DFT results

| Formula | Space group | Case | Method | Remark | Result |
|---|---|---|---|---|---|
| Ta2NbWAl12 | Pmmm | under an applied pressure of 20 GPa | DFT-PBE | doubtful | electronic DOS in a window of about ±0.4 eV centered on the Fermi energy 0.200 states/eV per atom |
| KBa2Bi3O9 | P-3m1 | - | DFT-PBEsol | - | electronic DOS in a window of about ±0.4 eV centered on the Fermi energy 0.099 states/eV per atom |
| TiNbAs2Cl2 | P2/m | - | DFT-r2SCAN | - | electronic DOS in a window of about ±0.4 eV centered on the Fermi energy 0.475 states/eV per atom |
| HfZr6CN6 | Cm | -0.75% biaxial strain parallel to (100) | DFT (LDA) | - | electronic DOS in a window of about ±0.4 eV centered on the Fermi energy 0.295 states/eV per atom; strain energy per atom 2.577 meV atom⁻¹; mean in-plane stress σ_∥ (positive = tensile) -4.677 GPa |